[PBEsol ΔSCF on HSE06 geometries] Hf₀.₅Zr₀.₅O₂ on Si(001) with an interfacial SiO₂ layer, Zr atom (bonded to 6 O at 1.96 to 2.35 Å; 2.0 Å from the defect's centre; 0.3 Å into the amorphous SiO2 from the SiO2/Hf0.5Zr0.5O2 interface nearest the channel's lower face) at an O vacancy (charge 0; 0.1 Å into the amorphous SiO2 from the SiO2/Hf0.5Zr0.5O2 interface nearest the channel's lower face) in a stack (remark: atoms' shifts narrowly missed their lab check; one small model of the interface; without the defect, a final state kept from drawing electrons into an empty level; a final state kept from drawing electrons into an empty level): core-level Zr 3d binding-energy shift (relative to the same atom without the defect) = -0.88 eV, initial-state part of the Zr 3d shift (relative to the same atom without the defect) = -0.37 eV, final-state (screening) part of the Zr 3d shift (relative to the same atom without the defect) = -0.51 eV